FeZrO3 [R-3] by r2SCAN+rVV10 -> average voltage vs. Li down to 0.05 V 1.01 V, specific capacity for lithium down to 0.05 V 550 mAh/g, volume change on Li uptake down to 0.05 V 52 %
RbPd$_3$Tl [R$\bar{3}$m] by r2SCAN -> net spin moment 0.00 μB per atom